Computed values

According to HSE06@PBE, the antifluorite dilithium sulfide(110) surface (Fm-3m, cubic) (16.1 Å thick film) has an IP of 6.12 eV.
At the PET-MAD-S 1.6 (machine-learned potential) level, tetragonal TiLaSb2 (P4/nmm, tetragonal) shows a shear modulus (VRH average) of 32.35 GPa, a Hill Young's modulus E_H of 83.49 GPa, an elastic modulus C11 of 97.66 GPa, an elastic modulus C12 of 53.87 GPa, an elastic modulus C13 of 46.32 GPa and an elastic modulus C33 of 108.5 GPa.
At the DFT-LDA level, a two-dimensional crystal of β-indium(II) selenide (thickness of 2 layers) shows an effective mass of electrons of 0.14 m_0.
According to mTASK, a two-dimensional crystal of trigonal zirconium(I) chloride (P-3m1, trigonal) (thickness of 2 layers) has a DOS within ~0.2 eV of E_F of 0.506 states/eV per atom.